DFT results

## polar orthorhombic (Pca21) ZrO₂ with Ba on 3.12% of the cation sites and compensating vacancies on 1.56% of the O sites, Zr₃₁BaO₆₃ SQS (one configuration), (001) film strained biaxially by +1%, collective polarization reversal, anions crossing the cation planes, Pbcm-mediated
r2SCAN+rVV10 results
mean travel of the anions relative to the cations: 0.694 Å
effective charge of an anion over its travel: -2.06 e